We ran rev-vdW-DF2 on Al5BN6 (P3m1, #156) (remark: doubtful: it includes the strain energy of another functional's geometry) and found that its formation energy is -1.38 eV per atom.

When B3BiAsSb (P3m1, #156) is calculated with DFT (PBEsol), the formation energy is 0.47 eV per atom.

When RbYOTe (Pmm2, #25) is calculated with DFT (PBEsol), the formation energy is -1.79 eV per atom.

We ran PBE+U on Y3Mn2Sb3O14 (R-3m, #166) and found that its formation energy is -2.73 eV per atom.

When ScTaB4 (Pmmm, #47) is calculated with PET-OMAD-S (machine-learned potential), the formation energy is -0.92 eV per atom.

When InGaSbBi (R3m, #160) is calculated with DFT (PBEsol) (remark: doubtful), the formation energy is 0.04 eV per atom.

We ran MACE-MPA-0 (machine-learned potential) on HfTa3C2O2 (P3m1, #156) and found that its formation energy is -1.03 eV per atom.

When InF3 (Fm-3m, #225) is calculated with SevenNet-l3i5 (machine-learned potential), the formation energy is -1.96 eV per atom. In the lab, InF3 (R-3c) shows a formation enthalpy of -1189.9 kJ/mol, or -3.0831 eV/atom (298 K).